First-principles data

r2SCAN predicts that a nearest-neighbor C(S)–Cl(S) pair in 2H-molybdenum disulfide [P63/mmc] (2H polytype, at the measured lattice, charge +1, C3v symmetry) has a ⟨d(C–Mo)⟩ over 3 Mo neighbors of the defect C of 2.008 Å and a net integrated spin magnetization of 0 μ_B.